With r2SCAN meta-GGA, we obtain for Br bound to the Si vacancy in Rh1 Si1 (Pnma) (6 Rh and 4 Si around the bromine atom) a Bader charge on Br of -0.26 e and a V_Bader(Br) of 16.6 Å³.